clean p(2×2)-reconstructed Si(100) surface with asymmetric (buckled) dimers after uptake of 8.5 Cl atoms/nm², 1.18 nm² cell by r2SCAN+rVV10 (remark: a rebuilt layer, which a real surface needn't reach; from a provisional projection) => average Cl–Si ICOHP of added Cl bonded to 1 Si -7.22 eV, ICOBI bond index of the Cl–Si bonds, averaged over added Cl with Si coordination number 1 0.90
β-Si3N4(10-10) slab, initially unpassivated, carrying adsorbed chlorine at an areal density of 6.0 atoms/nm², 1.32 nm² cell by r2SCAN+rVV10 (remark: a rebuilt layer, which a real surface needn't reach; from a provisional projection) => average Cl–Si ICOHP of added Cl bonded to 1 Si -7.91 eV, ICOBI bond index of the Cl–Si bonds, averaged over added Cl with Si coordination number 1 0.90
initially bare Si0.5Ge0.5(100), with buckled dimers (p(2×2)), after adsorbing 0.8 HCl per nm², 1.23 nm² cell by r2SCAN+rVV10 (remark: from a provisional projection; one random arrangement of the alloy) => average Cl–Si ICOHP of added Cl bonded to 1 Si -6.98 eV, ICOBI bond index of the Cl–Si bonds, averaged over added Cl with Si coordination number 1 0.88
(0001) surface of 4H-polytype SiC after Cl displaces 6.1 OH per nm² from an adlayer of one OH on each top Si, 0.98 nm² cell by r2SCAN+rVV10 (remark: from a provisional projection; on the hexagonally stacked one of this polytype's two terraces; the starting surface has a lower form) => average Cl–Si ICOHP of added Cl bonded to 1 Si -7.62 eV, ICOBI bond index of the Cl–Si bonds, averaged over added Cl with Si coordination number 1 0.89